Calculated properties

Formula  Space group  Theory  Remark  D_calc [g/cm³]  expt.
tetragonal YAgAs2  P4/nmm, No. 129  r²SCAN  -  7.02  -
rhombohedral InNbF6  R-3, No. 148  r²SCAN  -  3.53  -
tetragonal Bi2MgO4  P42/mbc, No. 135  r²SCAN  -  7.43  -
orthorhombic CoIn2TeO8  Cmmm, No. 65  r2SCAN+U  -  6.43  -
tetragonal YAlSn  I41md, No. 109  r²SCAN  -  5.33  -
orthorhombic Ca8Al2Sn  Immm, No. 71  r²SCAN  -  2.36  -
monoclinic Ag2GeO2F2  C2/m, No. 12  r²SCAN  -  7.00  -
monoclinic Mn2Ti2O7  C2/m, No. 12  r2SCAN+U  -  3.87  -
K2IrF6  P-3m1  r²SCAN  elastically unstable  4.84  -
orthorhombic MgCrVO4  Imma, No. 74  r2SCAN+U  -  4.31  -
orthorhombic Ba2RuRhGa6  Immm, No. 71  r²SCAN  -  6.64  -
orthorhombic BaAg3F6  Cmmm, No. 65  r²SCAN  -  5.27  -
monoclinic AuSnSbTe3  P21/m, No. 11  r2SCAN+rVV10  -  7.61  -
orthorhombic SiSeS  Ima2, No. 46  r2SCAN+rVV10  -  2.91  SiSeS (phase not stated): density = 2.63 g/cm³ (orthorhombic, shock-synthesised)
tetragonal Ca2CoPt4Ge3  P-4m2, No. 115  r²SCAN  -  10.4  -
monoclinic BiCuMgS3  P21/m, No. 11  r²SCAN  -  5.43  -